Simulation summary

| formula | symmetry | functional | minimum anti-site pair energy [eV] |
|---|---|---|---|
| cubic Fe12CoGe3 | Pm-3m | r2SCAN | -0.42 |
| monoclinic Ag2CdSnSe3S | Cm | r2SCAN | 0.16 |